Computed values

Formula	Space group	Theory	Result
C$_3$Ti$_2$V$_2$	I4/mmm	PET-OMat-S (machine-learned potential)	formation energy from the elements -0.65 eV atom⁻¹
CdCaBaTe3	Cmcm, orthorhombic	SevenNet-l3i5 (machine-learned potential)	V/N 35.9 Å³/atom